Relaxed structures from a DFT study of these cases, among others:
- the reaction HCl(g) → HCl(surface, split or whole) on a rearranged form of α-cristobalite SiO2(101) with NH2, after adsorbing 0.6 HCl per nm²
- the removal of one surface atom as H2O(g) on a rearranged form of α-cristobalite SiO2(101) with NH2, after adsorbing 0.6 HCl per nm²
- the reaction HCl(g) → HCl(surface, split or whole) on a rearranged form of α-cristobalite SiO2(101) with NH2, after adsorbing 1.2 HCl per nm²
- the removal of one surface atom as H2O(g) on a rearranged form of α-cristobalite SiO2(101) with NH2, after adsorbing 1.2 HCl per nm²
- the reaction HCl(g) → HCl(surface, split or whole) on a rearranged form of α-cristobalite SiO2(101) with NH2, after adsorbing 2.5 HCl per nm²
- the removal of one surface atom as H2O(g) on a rearranged form of α-cristobalite SiO2(101) with NH2, after adsorbing 2.5 HCl per nm²
- the reaction HCl(g) → HCl(surface, split or whole) on a rearranged form of α-cristobalite SiO2(101) with NH2, after adsorbing 3.7 HCl per nm²
- the removal of one surface atom as H2O(g) on a rearranged form of α-cristobalite SiO2(101) with NH2, after adsorbing 3.7 HCl per nm²

They can include metastable forms and reference structures, such as a clean host or a free molecule. Learned potentials proposed many of the starting structures, and made any amorphous part.

The surface at one coverage (ClH25N8O56Si32), relaxed in r2SCAN+rVV10 with the first 40 atoms held:
122
Lattice="12.8567 0 0 -2.0524 12.6918 0 0 0 29" pbc="T T F"
H 7.08 2.814 2
H 3.353 5.987 2
H -0.375 9.16 2
H 8.755 12.333 2
H 1.73 0.184 2.474
H 10.859 3.357 2.474
H 7.132 6.53 2.474
H 3.405 9.703 2.474
O 5.86 1.102 3.332
O 2.133 4.275 3.332
O 11.262 7.448 3.332
O 7.535 10.621 3.332
Si 6.589 2.542 3.355
Si 2.862 5.715 3.355
Si -0.866 8.888 3.355
Si 8.264 12.061 3.355
Si 2.254 0.295 3.843
O 9.267 0.518 3.774
Si 11.383 3.467 3.843
O 5.539 3.691 3.774
Si 7.656 6.64 3.843
O 1.812 6.864 3.774
Si 3.929 9.813 3.843
O 10.941 10.037 3.774
O 0 2.816 3.898
O 9.129 5.989 3.898
O 5.402 9.162 3.898
O 1.675 12.335 3.898
Si 5.232 0.017 4.345
O 2.383 1.84 4.29
Si 1.505 3.19 4.345
O 11.512 5.013 4.29
Si 10.634 6.363 4.345
O 7.785 8.186 4.29
Si 6.907 9.536 4.345
O 4.058 11.358 4.29
O 7.806 2.577 4.414
O 4.078 5.75 4.414
O 0.351 8.923 4.414
O 9.481 12.096 4.414
Si 5.375 4.889 4.846
Si 10.783 11.241 4.845
Si 9.105 1.722 4.851
O 10.409 2.675 4.862
O 6.679 5.847 4.864
Si 1.65 8.063 4.852
O 2.952 9.019 4.862
O -0.773 12.195 4.864
O 5.261 0.65 5.826
O 1.531 3.824 5.827
O 10.69 6.989 5.83
O 6.911 10.139 5.851
O 5.178 4.276 6.327
O 1.456 7.481 6.347
O 10.605 10.67 6.349
O 8.92 1.161 6.353
Si 4.641 0.421 7.293
O 0.137 2.167 7.314
Si 0.912 3.591 7.294
O 9.239 5.343 7.287
Si 10.055 6.737 7.28
Si 6.272 9.928 7.318
O 1.826 11.681 7.318
O 5.463 8.538 7.365
O 3.579 1.589 7.637
O -0.138 4.769 7.646
O 9.021 7.943 7.61
O 5.307 11.145 7.723
Si 5.23 4.852 7.839
Si 9.003 1.717 7.874
O 4.335 6.191 7.919
Si 1.532 8.045 7.867
Si 10.704 11.25 7.858
O 8.143 3.076 8.017
O 0.666 9.406 7.968
O 9.818 12.585 7.991
O 10.514 2.071 8.319
O 6.738 5.231 8.267
O 3.034 8.388 8.329
O -0.655 11.586 8.335
O 5.825 0.486 8.386
Si 12.009 1.462 8.395
O 2.095 3.621 8.391
Si 8.238 4.651 8.366
O 11.203 6.766 8.412
Si 4.517 7.726 8.414
O 7.473 9.892 8.421
Si 0.844 10.962 8.39
Si 8.831 9.101 8.698
Si 3.381 2.71 8.791
O 4.651 3.726 8.848
Si -0.336 5.883 8.805
O 10.087 10.093 8.833
Si 5.058 12.295 8.843
O 8.404 0.59 8.857
O 0.905 6.925 8.858
N -0.227 1.809 9.943
N 8.821 5.106 9.915
N 5.234 7.728 9.942
N 1.476 11.283 9.939
H 0.775 1.711 10.092
H 9.815 4.978 10.095
H 2.474 11.121 10.078
H 8.478 7.291 10.203
H 3.338 0.913 10.299
N 3.093 1.899 10.255
H -0.428 4.085 10.299
N -0.607 5.086 10.28
N 8.719 8.291 10.294
N 4.689 11.601 10.343
H 5.575 8.559 10.418
H 4.875 7.087 10.634
H 12.121 1.461 10.744
H 8.292 4.771 10.711
H 0.961 10.948 10.741
H 9.611 8.329 10.781
H 5.382 10.991 10.785
H 7.979 8.799 10.958
H 4.364 12.251 11.048
H 3.246 2.356 11.139
H -0.33 5.516 11.148
Cl 6.859 9.742 12.008

The surface at one coverage (ClH25N8O56Si32), relaxed in r2SCAN+rVV10 with the first 40 atoms held:
122
Lattice="12.8567 0 0 -2.0524 12.6918 0 0 0 29" pbc="T T F"
H 7.08 2.814 2
H 3.353 5.987 2
H -0.375 9.16 2
H 8.755 12.333 2
H 1.73 0.184 2.474
H 10.859 3.357 2.474
H 7.132 6.53 2.474
H 3.405 9.703 2.474
O 5.86 1.102 3.332
O 2.133 4.275 3.332
O 11.262 7.448 3.332
O 7.535 10.621 3.332
Si 6.589 2.542 3.355
Si 2.862 5.715 3.355
Si -0.866 8.888 3.355
Si 8.264 12.061 3.355
Si 2.254 0.295 3.843
O 9.267 0.518 3.774
Si 11.383 3.467 3.843
O 5.539 3.691 3.774
Si 7.656 6.64 3.843
O 1.812 6.864 3.774
Si 3.929 9.813 3.843
O 10.941 10.037 3.774
O 0 2.816 3.898
O 9.129 5.989 3.898
O 5.402 9.162 3.898
O 1.675 12.335 3.898
Si 5.232 0.017 4.345
O 2.383 1.84 4.29
Si 1.505 3.19 4.345
O 11.512 5.013 4.29
Si 10.634 6.363 4.345
O 7.785 8.186 4.29
Si 6.907 9.536 4.345
O 4.058 11.358 4.29
O 7.806 2.577 4.414
O 4.078 5.75 4.414
O 0.351 8.923 4.414
O 9.481 12.096 4.414
Si 9.104 1.716 4.846
Si 5.376 4.891 4.848
Si 1.652 8.067 4.846
Si 10.78 11.239 4.847
O 10.404 2.677 4.866
O 6.682 5.844 4.866
O 2.954 9.022 4.864
O -0.774 12.194 4.863
O 5.266 0.658 5.826
O 1.546 3.816 5.829
O 6.939 10.175 5.825
O 10.641 6.962 5.854
O 8.918 1.107 6.332
O 5.178 4.307 6.344
O 1.475 7.493 6.346
O 10.598 10.653 6.341
Si 4.633 0.429 7.287
O 0.092 2.208 7.313
Si 0.904 3.609 7.29
Si 10.047 6.76 7.342
O 5.544 8.513 7.302
Si 6.311 9.941 7.287
O 1.795 11.705 7.298
O 9.223 5.355 7.374
O 3.595 1.615 7.637
O -0.102 4.829 7.609
O 5.253 11.112 7.634
O 9.047 7.958 7.736
Si 8.974 1.673 7.846
Si 10.662 11.242 7.849
O 8.083 3.028 7.902
Si 5.225 4.884 7.857
Si 1.554 8.084 7.852
O 9.788 12.598 7.929
O 4.371 6.247 7.951
O 0.668 9.428 7.952
O 10.466 2.058 8.314
Si 8.203 4.569 8.337
O 6.742 5.236 8.304
O 3.059 8.449 8.309
O -0.689 11.607 8.305
O 5.811 0.445 8.392
Si 11.973 1.461 8.373
O 2.078 3.615 8.401
O 11.223 6.728 8.449
Si 4.545 7.807 8.369
O 7.49 9.989 8.386
Si 0.805 10.99 8.367
O 8.365 0.562 8.849
Si 3.379 2.725 8.796
Si -0.276 5.916 8.803
Si 8.786 9.12 8.841
Si 5.048 12.231 8.788
O 4.628 3.766 8.862
O 0.965 6.96 8.854
O 10.066 10.127 8.852
N -0.278 1.771 9.933
N 5.181 8.111 9.924
N 1.426 11.321 9.924
H 0.725 1.731 10.088
H 6.175 7.937 10.061
H 2.427 11.214 10.072
H 3.316 0.92 10.291
N 3.118 1.917 10.268
Cl 8.895 4.668 10.264
H 5.009 10.432 10.296
N 4.771 11.419 10.255
H 12.127 4.267 10.388
N -0.349 5.208 10.354
N 8.421 8.452 10.356
H 12.083 1.39 10.725
H 4.66 7.756 10.714
H 0.915 10.955 10.715
H 0.545 5.198 10.827
H 9.136 7.9 10.843
H 8.04 9.118 11.017
H 3.368 2.357 11.139
H 4.942 11.879 11.135
H 11.129 6.439 11.516
N 10.514 7.031 12.077
H 11.112 7.627 12.638
H 10.028 6.415 12.718

The surface at one coverage (Cl2H26N8O56Si32), relaxed in r2SCAN+rVV10 with the first 40 atoms held:
124
Lattice="12.8567 0 0 -2.0524 12.6918 0 0 0 29" pbc="T T F"
H 7.08 2.814 2
H 3.353 5.987 2
H -0.375 9.16 2
H 8.755 12.333 2
H 1.73 0.184 2.474
H 10.859 3.357 2.474
H 7.132 6.53 2.474
H 3.405 9.703 2.474
O 5.86 1.102 3.332
O 2.133 4.275 3.332
O 11.262 7.448 3.332
O 7.535 10.621 3.332
Si 6.589 2.542 3.355
Si 2.862 5.715 3.355
Si -0.866 8.888 3.355
Si 8.264 12.061 3.355
Si 2.254 0.295 3.843
O 9.267 0.518 3.774
Si 11.383 3.467 3.843
O 5.539 3.691 3.774
Si 7.656 6.64 3.843
O 1.812 6.864 3.774
Si 3.929 9.813 3.843
O 10.941 10.037 3.774
O 0 2.816 3.898
O 9.129 5.989 3.898
O 5.402 9.162 3.898
O 1.675 12.335 3.898
Si 5.232 0.017 4.345
O 2.383 1.84 4.29
Si 1.505 3.19 4.345
O 11.512 5.013 4.29
Si 10.634 6.363 4.345
O 7.785 8.186 4.29
Si 6.907 9.536 4.345
O 4.058 11.358 4.29
O 7.806 2.577 4.414
O 4.078 5.75 4.414
O 0.351 8.923 4.414
O 9.481 12.096 4.414
Si 9.109 1.72 4.842
Si 5.376 4.89 4.85
Si 1.647 8.065 4.848
Si 10.781 11.241 4.847
O 10.405 2.68 4.862
O 6.676 5.851 4.865
O 2.956 9.015 4.867
O -0.771 12.191 4.863
O 5.266 0.655 5.823
O 1.548 3.846 5.814
O 10.646 6.971 5.841
O 6.905 10.157 5.844
O 8.956 1.089 6.317
O 5.18 4.308 6.344
O 1.431 7.493 6.343
O 10.581 10.681 6.347
Si 4.656 0.429 7.296
O 0.147 2.184 7.268
Si 0.927 3.603 7.278
Si 10.063 6.768 7.332
Si 6.339 9.932 7.334
O 1.855 11.69 7.331
O 9.198 5.41 7.403
O 5.599 8.49 7.379
O 3.621 1.616 7.635
O -0.091 4.804 7.628
O 9.1 8.021 7.684
O 5.292 11.091 7.745
Si 9.514 1.335 7.816
Si 1.987 7.666 7.849
Si -1.68 10.897 7.837
Si 5.751 4.445 7.851
O 3.469 7.01 7.938
O 7.221 3.814 7.983
O -0.229 10.209 7.962
O 10.959 0.641 8.054
O 9.661 2.905 8.117
O -1.549 12.451 8.247
O 5.868 6.017 8.268
Si 4.983 7.353 8.332
O 2.127 9.213 8.282
O 5.866 0.48 8.369
Si 12.491 1.127 8.388
O 2.115 3.605 8.374
Si 8.748 4.21 8.401
O 11.265 6.771 8.41
O 7.547 9.981 8.411
Si 1.291 10.601 8.391
O 8.468 0.599 8.801
Si 3.421 2.738 8.799
Si -0.281 5.903 8.816
Si 8.89 9.157 8.814
Si 5.122 12.324 8.791
O 4.732 3.695 8.856
O 1.019 6.877 8.867
O 10.152 10.169 8.865
H 8.322 11.896 9.841
N -0.158 1.821 9.923
H -0.095 2.838 9.94
N 1.506 11.238 9.948
N 9.008 4.622 10.023
H 1.357 12.23 10.107
N 3.186 1.997 10.31
N -0.464 5.166 10.325
Cl 5.055 8.041 10.273
N 8.661 8.629 10.419
N 5.063 11.698 10.389
H 8.452 5.341 10.459
H 4.376 10.966 10.531
H 12.016 1.588 10.646
H 2.216 1.843 10.573
H 11.473 4.877 10.632
H 7.774 8.201 10.648
H 9.16 3.839 10.662
H 6.956 11.529 10.705
H 1.226 10.701 10.754
N 7.961 11.787 10.788
H 9.418 8.131 10.866
H 3.731 2.314 11.097
H 0.158 5.362 11.089
H 4.917 12.409 11.099
H 10.064 0.057 11.274
H 8.475 11.041 11.252
Cl 9.969 1.883 11.827

The surface at one coverage (Cl4H28N8O56Si32), relaxed in r2SCAN+rVV10 with the first 40 atoms held:
128
Lattice="12.8567 0 0 -2.0524 12.6918 0 0 0 29" pbc="T T F"
H 7.08 2.814 2
H 3.353 5.987 2
H -0.375 9.16 2
H 8.755 12.333 2
H 1.73 0.184 2.474
H 10.859 3.357 2.474
H 7.132 6.53 2.474
H 3.405 9.703 2.474
O 5.86 1.102 3.332
O 2.133 4.275 3.332
O 11.262 7.448 3.332
O 7.535 10.621 3.332
Si 6.589 2.542 3.355
Si 2.862 5.715 3.355
Si -0.866 8.888 3.355
Si 8.264 12.061 3.355
Si 2.254 0.295 3.843
O 9.267 0.518 3.774
Si 11.383 3.467 3.843
O 5.539 3.691 3.774
Si 7.656 6.64 3.843
O 1.812 6.864 3.774
Si 3.929 9.813 3.843
O 10.941 10.037 3.774
O 0 2.816 3.898
O 9.129 5.989 3.898
O 5.402 9.162 3.898
O 1.675 12.335 3.898
Si 5.232 0.017 4.345
O 2.383 1.84 4.29
Si 1.505 3.19 4.345
O 11.512 5.013 4.29
Si 10.634 6.363 4.345
O 7.785 8.186 4.29
Si 6.907 9.536 4.345
O 4.058 11.358 4.29
O 7.806 2.577 4.414
O 4.078 5.75 4.414
O 0.351 8.923 4.414
O 9.481 12.096 4.414
Si 9.102 1.719 4.85
Si 5.38 4.892 4.844
Si 1.646 8.062 4.84
Si 10.783 11.244 4.841
O 10.407 2.67 4.863
O 6.678 5.855 4.862
O 2.949 9.021 4.868
O -0.766 12.188 4.866
O 1.544 3.84 5.825
O 10.711 7.013 5.814
O 6.933 10.161 5.845
O 5.205 0.577 5.858
O 8.862 1.148 6.338
O 5.23 4.288 6.332
O 1.425 7.45 6.314
O 10.601 10.669 6.338
O 0.256 2.115 7.269
Si 0.989 3.553 7.32
O 9.42 5.264 7.267
Si 10.15 6.701 7.285
O 5.505 8.533 7.288
Si 6.339 9.918 7.326
Si 4.743 0.473 7.398
O 9.086 7.873 7.644
O 3.715 1.658 7.733
O -0.072 4.701 7.738
O 1.951 11.738 7.684
O 10.996 0.662 7.791
Si 9.518 1.299 7.812
Si 5.811 4.517 7.823
Si 2.021 7.58 7.805
Si -1.683 10.88 7.833
O 5.371 11.113 7.78
O 3.498 6.929 7.878
O 7.276 3.87 8.006
O -0.213 10.206 7.96
O 5.967 6.101 8.142
O 2.186 9.153 8.189
O 6.038 0.591 8.343
Si 12.471 1.072 8.338
O 9.657 2.851 8.255
Si 4.993 7.37 8.274
O -1.528 12.414 8.272
O 2.193 3.616 8.391
Si 8.813 4.231 8.363
O 11.327 6.779 8.375
O 7.537 9.812 8.418
Si 1.302 10.472 8.394
Si 8.924 9.066 8.701
Si -0.259 5.875 8.845
O 1.051 6.84 8.838
O 10.148 10.09 8.804
O 8.594 0.512 8.873
Si 3.528 2.82 8.867
O 4.786 3.85 8.859
Si 5.182 12.318 8.86
N 12.468 1.707 9.901
N 8.932 4.987 9.898
H 9.893 5.054 10.239
Cl 5.069 8.032 10.2
N 1.311 10.684 10.189
H 11.636 2.154 10.254
H 8.577 7.317 10.28
N 8.915 8.286 10.314
N 3.5 2.183 10.418
N -0.612 5.183 10.354
N 4.71 11.686 10.368
H 2.273 10.77 10.535
H 0.114 1.203 10.629
H -0.128 4.32 10.571
H 8.358 4.586 10.63
H 0.859 9.852 10.624
H 0.748 11.487 10.592
H 9.902 8.258 10.667
H 2.777 1.566 10.774
H 5.392 11.086 10.833
H 8.338 8.871 11.004
H 4.424 12.395 11.034
H -0.58 5.829 11.136
H 3.923 2.709 11.165
Cl -0.865 8.441 11.3
Cl -0.432 12.617 11.794
Cl 7.482 10.29 12.032
H 10.917 9.76 12.499
H 9.415 10.585 12.62
H 10.946 11.414 12.577
N 10.423 10.579 12.921
H 10.474 10.534 13.932

The surface at one coverage (Cl6H30N8O56Si32), relaxed in r2SCAN+rVV10 with the first 40 atoms held:
132
Lattice="12.8567 0 0 -2.0524 12.6918 0 0 0 29" pbc="T T F"
H 7.08 2.814 2
H 3.353 5.987 2
H -0.375 9.16 2
H 8.755 12.333 2
H 1.73 0.184 2.474
H 10.859 3.357 2.474
H 7.132 6.53 2.474
H 3.405 9.703 2.474
O 5.86 1.102 3.332
O 2.133 4.275 3.332
O 11.262 7.448 3.332
O 7.535 10.621 3.332
Si 6.589 2.542 3.355
Si 2.862 5.715 3.355
Si -0.866 8.888 3.355
Si 8.264 12.061 3.355
Si 2.254 0.295 3.843
O 9.267 0.518 3.774
Si 11.383 3.467 3.843
O 5.539 3.691 3.774
Si 7.656 6.64 3.843
O 1.812 6.864 3.774
Si 3.929 9.813 3.843
O 10.941 10.037 3.774
O 0 2.816 3.898
O 9.129 5.989 3.898
O 5.402 9.162 3.898
O 1.675 12.335 3.898
Si 5.232 0.017 4.345
O 2.383 1.84 4.29
Si 1.505 3.19 4.345
O 11.512 5.013 4.29
Si 10.634 6.363 4.345
O 7.785 8.186 4.29
Si 6.907 9.536 4.345
O 4.058 11.358 4.29
O 7.806 2.577 4.414
O 4.078 5.75 4.414
O 0.351 8.923 4.414
O 9.481 12.096 4.414
Si 9.103 1.722 4.842
Si 5.373 4.893 4.842
Si 1.649 8.065 4.848
Si 10.782 11.24 4.846
O 10.406 2.676 4.866
O 6.681 5.846 4.866
O 2.956 9.015 4.864
O -0.772 12.192 4.864
O 5.291 0.632 5.834
O 1.553 3.83 5.831
O 10.66 6.982 5.838
O 6.933 10.134 5.851
O 8.901 1.129 6.329
O 5.145 4.301 6.319
O 1.432 7.487 6.338
O 10.598 10.658 6.342
Si 4.705 0.331 7.306
O 0.199 2.138 7.259
Si 1.018 3.528 7.325
Si 10.133 6.731 7.336
Si 6.393 9.867 7.346
O 1.999 11.554 7.317
O 9.329 5.34 7.402
O 5.668 8.441 7.424
O 3.632 1.47 7.669
O 9.135 7.941 7.747
O 5.348 11.038 7.749
Si 9.531 1.306 7.806
O 7.255 3.778 7.809
Si 5.77 4.42 7.8
O -0.009 4.706 7.764
O 3.556 6.954 7.811
Si 2.097 7.633 7.808
Si -1.627 10.867 7.818
O 10.992 0.635 7.888
O -0.181 10.175 7.93
O 9.653 2.856 8.233
O -1.489 12.42 8.218
Si 12.503 1.062 8.336
O 5.912 5.952 8.292
O 2.232 9.174 8.26
O 5.936 0.43 8.377
O 2.226 3.513 8.393
Si 8.728 4.179 8.363
O 11.372 6.774 8.372
Si 5.031 7.308 8.405
O 7.625 9.976 8.403
Si 1.337 10.524 8.397
O 8.548 0.51 8.824
Si 3.522 2.619 8.818
O 4.824 3.597 8.81
Si -0.18 5.925 8.797
O 1.123 6.857 8.847
Si 8.949 9.143 8.794
Si 5.189 12.273 8.764
O 10.203 10.146 8.858
N 12.576 1.648 9.921
N 1.327 11.169 9.948
N 8.642 4.626 10.005
N 5.085 7.842 10.004
N 3.499 1.879 10.321
H 11.742 2.065 10.331
H 8.538 5.602 10.251
H 4.712 8.744 10.257
H 8.79 11.821 10.348
H 3.072 0.976 10.476
H 6.138 2.265 10.548
H 2.162 11.249 10.507
H 0.493 11.259 10.519
H 0.16 1.011 10.59
H 9.293 4.156 10.633
H 7.16 3.591 10.746
Cl -0.519 5.228 10.684
Cl 8.721 8.403 10.683
Cl 4.938 11.556 10.672
H 4.948 7.176 10.751
H 3.674 2.42 11.165
N 6.619 2.846 11.236
N 8.832 12.001 11.349
H 1 2.974 11.364
H 10.424 0.252 11.546
H 9.842 12.04 11.647
H 7.322 2.301 11.75
Cl 9.736 2.076 11.812
H 5.875 3.267 11.847
H 8.35 11.254 11.839
Cl -1.025 12.359 12.107
N 1.295 2.808 12.332
H 1.339 1.772 12.448
H 2.235 3.263 12.498
Cl 4.105 4.081 12.591
H 0.595 3.19 12.96

The surface at one coverage (Cl8H32N8O56Si32), relaxed in r2SCAN+rVV10 with the first 40 atoms held:
136
Lattice="12.8567 0 0 -2.0524 12.6918 0 0 0 29" pbc="T T F"
H 7.08 2.814 2
H 3.353 5.987 2
H -0.375 9.16 2
H 8.755 12.333 2
H 1.73 0.184 2.474
H 10.859 3.357 2.474
H 7.132 6.53 2.474
H 3.405 9.703 2.474
O 5.86 1.102 3.332
O 2.133 4.275 3.332
O 11.262 7.448 3.332
O 7.535 10.621 3.332
Si 6.589 2.542 3.355
Si 2.862 5.715 3.355
Si -0.866 8.888 3.355
Si 8.264 12.061 3.355
Si 2.254 0.295 3.843
O 9.267 0.518 3.774
Si 11.383 3.467 3.843
O 5.539 3.691 3.774
Si 7.656 6.64 3.843
O 1.812 6.864 3.774
Si 3.929 9.813 3.843
O 10.941 10.037 3.774
O 0 2.816 3.898
O 9.129 5.989 3.898
O 5.402 9.162 3.898
O 1.675 12.335 3.898
Si 5.232 0.017 4.345
O 2.383 1.84 4.29
Si 1.505 3.19 4.345
O 11.512 5.013 4.29
Si 10.634 6.363 4.345
O 7.785 8.186 4.29
Si 6.907 9.536 4.345
O 4.058 11.358 4.29
O 7.806 2.577 4.414
O 4.078 5.75 4.414
O 0.351 8.923 4.414
O 9.481 12.096 4.414
Si 9.105 1.721 4.844
Si 5.378 4.894 4.843
Si 1.651 8.067 4.844
Si 10.78 11.24 4.843
O 10.408 2.675 4.863
O 6.68 5.848 4.863
O 2.953 9.021 4.863
O -0.774 12.194 4.863
O 5.257 0.64 5.839
O 1.531 3.811 5.839
O 10.659 6.986 5.839
O 6.933 10.157 5.839
O 8.913 1.122 6.328
O 5.186 4.293 6.327
O 1.458 7.468 6.328
O 10.588 10.64 6.327
Si 4.672 0.363 7.316
O 0.169 2.131 7.315
Si 0.945 3.537 7.317
O 9.301 5.302 7.312
Si 10.074 6.709 7.316
O 5.572 8.476 7.314
Si 6.348 9.882 7.317
O 1.846 11.648 7.311
O 3.651 1.556 7.716
O -0.074 4.732 7.714
O 9.054 7.902 7.716
O 5.329 11.077 7.714
Si 9.527 1.316 7.812
Si 5.799 4.488 7.811
Si 2.073 7.662 7.812
Si -1.655 10.834 7.811
O 10.973 0.616 7.94
O 7.245 3.789 7.939
O 3.518 6.962 7.939
O -0.209 10.135 7.94
O 9.674 2.868 8.203
O 5.947 6.039 8.201
O 2.22 9.214 8.203
O -1.508 12.386 8.201
O 5.898 0.433 8.387
Si 12.493 1.026 8.395
O 2.171 3.607 8.388
Si 8.765 4.2 8.394
O 11.3 6.78 8.387
Si 5.038 7.372 8.395
O 7.573 9.953 8.388
Si 1.311 10.546 8.394
O 8.501 0.55 8.818
Si 3.486 2.756 8.774
O 4.774 3.721 8.816
Si -0.241 5.93 8.772
O 1.047 6.896 8.818
Si 8.888 9.102 8.773
O 10.176 10.068 8.817
Si 5.161 12.275 8.772
N -0.234 1.571 9.971
N 8.891 4.751 9.969
N 5.169 7.917 9.97
N 1.438 11.099 9.968
H 6.68 2.36 10.055
H 2.936 5.53 10.067
H -0.772 8.71 10.054
H 8.342 11.874 10.067
H 11.891 2.118 10.412
H 8.152 5.287 10.409
H 4.437 8.464 10.412
H 0.7 11.638 10.408
H 0.224 0.966 10.648
H 9.355 4.152 10.647
H 5.626 7.312 10.648
H 1.901 10.5 10.647
Cl 3.274 2.03 10.663
Cl -0.454 5.201 10.66
Cl 8.677 8.375 10.662
Cl 4.948 11.546 10.66
N 6.804 2.419 11.063
N 3.072 5.602 11.074
N -0.648 8.769 11.063
N 8.475 11.946 11.073
H 7.822 2.264 11.309
H 4.088 5.434 11.313
H 0.369 8.613 11.309
H 9.491 11.78 11.315
H 10.244 0.234 11.369
H 6.508 3.392 11.369
H 2.79 6.582 11.37
H -0.945 9.741 11.369
H 6.222 1.715 11.508
H 2.482 4.914 11.534
H -1.23 8.064 11.507
H 7.886 11.257 11.532
Cl 9.773 2.109 11.771
Cl 6.039 5.269 11.77
Cl 2.321 8.458 11.772
Cl -1.415 11.617 11.772
